DFT results

crystal	system	functional	remark	result
decomposition of adsorbed RuF to Ru and F adatoms on Ru(0001) precovered with 5.9 × 10¹⁴ I atoms/cm²	1.02 nm² cell	RPBE//rev-vdW-DF2	this method puts whole depositions too far uphill	reaction energy (each species adsorbed separately) -0.04 eV
breakdown of Al(CH3)Br already adsorbed on molybdenum (110) into AlBr* and CH3*	-	optB88-vdW//rev-vdW-DF2	this method puts whole depositions too far uphill; a bond is so stretched that an adsorbate may be little more than its pieces	reaction energy (each species adsorbed separately) 0.15 eV
surface reaction BHCl_ads → BCl_ads + H_ads on single-crystal Rh(111)	-	optB88-vdW//rev-vdW-DF2	not checked against measurements	reaction energy (each species adsorbed separately) -0.84 eV
the reaction SiBr2Cl* → SiBrCl* + Br* on Si-terminated C54-TiSi2(111)	-	r²SCAN+rVV10//rev-vdW-DF2	not checked against measurements	reaction energy (each species adsorbed separately) -0.06 eV
clean Ti(0001)	etch step XeF2(g) → F (on 3 Ti) + XeF (on 3 Ti) (XeF2 breaking its Xe-F bond), 1.19 nm² cell	rev-vdW-DF2//r²SCAN+rVV10	not checked against measurements; its electronic state is in doubt; r2SCAN+rVV10's magnetism here may be an artefact	reaction energy (from the separated reactants to the product) -5.34 eV
reaction Al(C2H5)2* + TiCpCl3* → Al(C2H5)2Cl* + TiCpCl2* on Al-terminated Al3Ti(110)	-	RPBE//rev-vdW-DF2	this method puts whole depositions too far uphill	reaction energy (each species adsorbed separately) -0.35 eV
reaction ring-C6* → chain-C6* on Si-terminated IrSi(011) (axes b < a < c)	chain-C6: a chain of bare carbon atoms, ring-C6: a ring of bare carbon atoms	RPBE//rev-vdW-DF2	not checked against measurements	reaction energy (each species adsorbed separately) -0.59 eV
breakdown of CoH(PF3)2 already adsorbed on cobalt (0001) into CoH(PF3)* and PF3*	-	optB88-vdW//rev-vdW-DF2	this method puts whole depositions too far uphill; a ligand is bound by another atom than usual	reaction energy (each species adsorbed separately) -0.26 eV
non-crystalline SiO2 with 4.1 surface OH per nm²	reaction O-H* + (O)2AlEt* → (O)3Al* + C2H6 (later ligand exchange; following O-H* + AlEt3 → O-AlEt2* + C2H6 and then O-H* + O-AlEt2* → (O)2AlEt* + C2H6; the grafted Al is bonded to two O of the surface), 1.45 nm² cell	RPBE//r²SCAN+rVV10	not checked against measurements; may be largely strain; one patch of a glass that a learned potential made	reaction energy (to the separated products) 0.48 eV
reaction Mo((CH3)3CN)2(CH3NCH2)(N(CH3)2)* → Mo((CH3)3CN)2(N(CH3)2)* + CH3NCH2* on Mo/N-terminated β-Mo2N(001)	-	RPBE//rev-vdW-DF2	this method puts whole depositions too far uphill; the program warned about an electronic state	reaction energy (each species adsorbed separately) -1.11 eV
surface reaction CH3NC(CH3)NC_ads → CH2NC(CH3)NC_ads + H_ads on single-crystal Ir(111)	-	RPBE//rev-vdW-DF2	not checked against measurements	reaction energy (each species adsorbed separately) -0.22 eV
organosilicate glass (SiCOH) with one methyl group to each Si (modelled as Si22C22O33H66)	reaction Si-O + H2O → Si-OH + H-O of one molecule with one Si-O bond, mean over 3 typical bonds	r²SCAN+rVV10	this method missed its lab check on reaction energies; the glass is a bond-switching model	reaction energy (from the free gas and the empty glass, negative if favourable) -0.05 eV
non-crystalline TiO2 with 4.1 surface OH groups per square nanometer	reaction Ru(tmm)(CO)3 → Ru(tmm)(CO)2* + CO (Ru(tmm)(CO)3 = tricarbonyl(trimethylenemethane)ruthenium) at a full inhibitor layer of 3-hexyne (bound by hexyne + H* → C6H11*; 2.7 per nm²), less one molecule per cell,, 1.46 nm² cell	optB88-vdW//r²SCAN+rVV10	not checked against measurements; one patch of a glass that a learned potential made; the separated products may be too high	reaction energy (from the separated reactants to the separated products) 0.45 eV
reaction Ti(N(CH3)2)2Cp(NH)* → Ti(HN(CH3)2)(N(CH3)2)CpN* on N/Ti-terminated TiN(100)	-	rev-vdW-DF2	this method puts whole depositions too far uphill	reaction energy (each species adsorbed separately) 1.10 eV
model Ru native oxide: disordered RuO2 overlayer on Ru(0001), 3.8 OH per nm²	reaction Ru(EtCp)2 → C14H17Ru* + H* (by C-H scission; Ru(EtCp)2 = bis(ethylcyclopentadienyl)ruthenium) at a full inhibitor layer of (dimethylamino)trimethylsilane (bound by SiMe3(NMe2) + H* → SiC3H9* + C2H7N; 2.5 per nm²), 1.57 nm² cell	rev-vdW-DF2//r²SCAN+rVV10	not checked against measurements; a product has no bond to the surface, and might desorb; its electronic state is in doubt; one patch of a glass that a learned potential made	reaction energy (from the separated reactants to the adsorbed products) 1.53 eV
a-Si3N4 surface at coverages of 4.3 nm⁻² for NH2 and 4.3 nm⁻² for NH	etch step (*N)2(*NH)Si(NH2) + HF(g) → (*N)2SiF(NH2)···*NH2 (HF adding across the Si-N back bond (to *NH), with a neighbouring group of the surface as the proton's relay), at the Si that starts bonded to N at 1.71, N at 1.71, N at 1.81 and N at 1.85 Å, 1.16 nm² cell	r²SCAN+rVV10	not checked against measurements; its edge-sharing tetrahedra may be unusually reactive; one patch of a glass that a learned potential made; one site of one small amorphous model; other bonds change too; the surface is metastable, as it has a lower form	reaction energy (from the separated reactants to the product) -2.96 eV
step Al(N(CH3)2)F2* → AlF2* + N(CH3)2* on the Al/Rh-terminated RhAl(110) surface	-	optB88-vdW//rev-vdW-DF2	this method puts whole depositions too far uphill	reaction energy (each species adsorbed separately) 0.52 eV
non-crystalline HfO2 with 6.7 surface OH groups per square nanometer	reaction O-H* + HfCp(NMe2)3 → O-Hf(C5H5)(NMe2)2* + HNMe2 (HfCp(NMe2)3 = (cyclopentadienyl)tris(dimethylamido)hafnium) at a full inhibitor layer of butanethiol (bound by BuSH + OH* → C4H9S* + H2O; 3.3 per nm²), less one molecule per cell,, 1.19 nm² cell	optB88-vdW//r²SCAN+rVV10	not checked against measurements; one patch of a glass that a learned potential made; the separated products may be too high	reaction energy (from the separated reactants to the separated products) -1.54 eV
the reaction CH2NH2* → CH2* + NH2* on Ni-terminated δ-Ni2Si(100) (axes b < a < c)	-	rev-vdW-DF2	not checked against measurements	reaction energy (each species adsorbed separately) -0.22 eV
(Cp)* → CHCHCHCHCH* step on the W(110) surface	-	r²SCAN+rVV10//rev-vdW-DF2	not checked against measurements	reaction energy (each species adsorbed separately) -0.90 eV
the reaction Co(PF2)(PF3)* → Co(PF3)* + PF2* on Al/Co-terminated CoAl(110)	-	r²SCAN+rVV10//rev-vdW-DF2	this method puts whole depositions too far uphill; the energy of spin polarization is rev-vdW-DF2's; the slab's lower magnetic state isn't used	reaction energy (each species adsorbed separately) -0.07 eV
surface reaction Hf(NH2)Cl_ads → Hf(NH2)_ads + Cl_ads on HfN(100), Hf/N termination	-	RPBE//rev-vdW-DF2	this method puts whole depositions too far uphill; the program warned about an electronic state	reaction energy (each species adsorbed separately) 0.86 eV
(0001) surface of wurtzite CoO bearing 5.7 bridging OH groups per square nanometre, representing cobalt native oxide	reaction [C6H6N]* + HfCl4 → Cl* + [C6H6N]HfCl3* at a full inhibitor layer of aniline (bound by aniline + OH* → C6H6N* + H2O; 3.6 per nm²), less one molecule per cell,, 1.40 nm² cell	HSE06-D3(BJ)//r²SCAN+rVV10	not checked against measurements	reaction energy (from the separated reactants to the adsorbed products) -2.50 eV; reaction energy (from the separated reactants to the separated products) -0.44 eV
clean Cu(111)	reaction C4H10O3P* → C4H9* + HO3P* at a full inhibitor layer of butylphosphonic acid (bound by BuPO3H2 → PC4H10O3* + ½ H2; 5.4 per nm²), 1.48 nm² cell	r²SCAN+rVV10	this method missed its lab check on layers' densities and losses; other bonds change too; the products may lie far above their lowest places	reaction energy (to the adsorbed products) 2.73 eV
Si(100) 2×1 with both atoms of every dimer bearing one H	etch step (*Si)SiCl3 + Cl(g) → *Si• + SiCl4(g) (Cl• breaking the last Si-Si back bond; once the site has reacted with 2 HCl), 1.18 nm² cell	HSE06-D3(BJ)//r²SCAN+rVV10	not checked against measurements; its electronic state is in doubt; without the halogen atom's spin-orbit coupling	reaction energy (from the separated reactants to the adsorbed products, before desorption) -2.47 eV
fluorosilicate glass (SiOF) with 7% F (modelled as Si36F8O68)	reaction Si-F + HF → Si-F + HF of one molecule with one Si-F bond, at one 1.59 Å bond picked for a low product, with the attacked Si bonded to 1 F and 3 O, and the leaving F to 1 Si	rev-vdW-DF2 on r²SCAN+rVV10 geometries	the same calculation in r2SCAN+rVV10 missed its lab check on reaction energies; the glass is a bond-switching model; an exchange, so it measures only a rearrangement of the glass	reaction energy (from the free gas and the empty glass, with the by-product removed to the gas, negative if favourable) 0.00 eV
the reaction H2* → 2 H* on Si-terminated CoSi2(111) precovered with 16.1 Si per nm²	1.12 nm² cell	optB88-vdW//rev-vdW-DF2	not checked against measurements	reaction energy (each species adsorbed separately) -0.76 eV
Cu2O(100) with 5.6×10¹⁴ cm⁻² bridging OH (copper native oxide model)	reaction [C2H3O2]* + Ru(tmm)(CO)3 → [C2H3O2]Ru(tmm)(CO)2* + CO (Ru(tmm)(CO)3 = tricarbonyl(trimethylenemethane)ruthenium) at a full inhibitor layer of acetic acid (bound by AcOH + OH* → C2H3O2* + H2O; 5.6 per nm²), 1.43 nm² cell	r²SCAN+rVV10	not checked against measurements; the separated products may be too high	reaction energy (from the separated reactants to the separated products) 1.11 eV